First-principles data

Within HSE06, Mn on Ga's site next to interstitial F in wurtzite GaN (P63mc) (charge +2, spin 1/2, about Cs symmetry, nucleus: Ga with 4 N at 1.93 to 1.99 Å, 3.19 Å from the atom with the most spin, mean of 2 alike) (remark: may be spin-contaminated; the isotropic part lacks core polarization) is found to have a principal ⁶⁹Ga hyperfine value (smallest in size) of 45.1 MHz, a principal ⁶⁹Ga hyperfine value (middle in size) of 46.0 MHz and a principal ⁶⁹Ga hyperfine value (largest in size) of 57.0 MHz.

Within HSE06, an oxygen divacancy (Vac_O–Vac_O) in beta-Ga2O3 (charge +1, spin 1/2, on the O site with 3 Ga at a mean 1.91 Å and the O site with 3 Ga at a mean 1.87 Å, about C1 symmetry, nucleus: Ga with 5 O at 1.90 to 2.03 Å, 3.57 Å from the atom with the most spin) (remark: this charge is never the stable one; the isotropic part lacks core polarization) is found to have a principal ⁶⁹Ga hyperfine value (smallest in size) of 172 MHz, a principal ⁶⁹Ga hyperfine value (middle in size) of 172 MHz and a principal ⁶⁹Ga hyperfine value (largest in size) of 206 MHz.